Compound & Symmetry & Case & Method & Remark & Theoretical energy band gap [eV] & observed \\
\hline
NaBaAgSnSe4 & I-4 & (100) surface, 11.1 Å film & HSE06 hybrid DFT & - & 2.3 & - \\
monoclinic In7GaSe8 & #8 & - & r²SCAN+D3(BJ)-ATM & - & 0.9 & - \\
Mo2CoB2 & Immm & (100) surface, 6.3 Å film & HSE06 hybrid DFT & - & 0.0 & - \\
monoclinic K2CdSnS4 & #5 & (100)-oriented surface, 7.1 Å thick film & HSE06 hybrid DFT & - & 2.9 & bulk K2CdSnS4 (monoclinic): band gap 2.2 eV \\
trigonal HgGeS & #156 & (11-20)-oriented surface, 10.7 Å thick film & MS1 & - & 1.2 & - \\
KCrTe2 & R-3m & - & r2SCAN meta-GGA & - & 0.4 & - \\
tetragonal Mg4MnPd5 & #123 & (110)-oriented surface, 8.5 Å thick film & HSE12s & not the ground state & 0.0 & - \\
orthorhombic Zr2NiPt & #26 & - & AM05 & - & 0.0 & - \\
monoclinic Ca2Rh2Zn & #15 & - & HSE06 hybrid DFT & - & 0.0 & - \\
cubic TiAuCu2 & #225 & - & DFT-LDA & - & 0.0 & - \\
tetragonal ZrTaSi & #139 & (001)-oriented surface, 14.6 Å thick film & HSE03 & - & 0.0 & - \\
L1₂-ordered Pt3Ag & - & - & HSEsol & - & 0.0 & - \\
tetragonal Sc5RhIn4 & #123 & (101)-oriented surface, 12.5 Å thick film & DFT (PBEsol) & - & 0.0 & - \\
RhCo3 & P4/mmm & (110) surface, 5.4 Å film & DFT-LDA & - & 0.0 & - \\
monoclinic Ta4V4Ga3Ge & #10 & - & r2SCAN meta-GGA & - & 0.0 & - \\
tetragonal MgZnSe2 & #122 & (110)-oriented surface, 8.2 Å thick film & DFT-LDA & - & 2.2 & - \\
ZnIn8 & - & (100) thin film, ~10 Å thick ({110} of the parent cubic lattice) & r2SCAN meta-GGA & - & 0.0 & - \\
Pt3AgCu8 & - & (001) thin film, parent-cubic {111} orientation, thickness of about 13 Å, with replacement of the outermost copper by iridium & HISS & - & 0.0 & - \\
monoclinic Cu2Al2STe3 & #5 & - & DFT-LDA & - & 1.0 & - \\
tetragonal LuPt5As & #123 & - & AM05 & - & 0.0 & - \\
hexagonal MoCr2 & #194 & (10-10)-oriented surface, 8.2 Å thick film & HSE06 hybrid DFT & - & 0.0 & - \\
monoclinic La2Fe2Al2C & #12 & (010)-oriented surface, 10.5 Å thick film & HSE06 hybrid DFT & - & 0.0 & - \\
cubic MgZrCo2 & #225 & (110)-oriented surface, 4.3 Å thick film & r²SCAN+rVV10 & - & 0.0 & - \\
trigonal TiNb3C2P2 & #156 & - & HSE06 hybrid DFT & - & 0.0 & - \\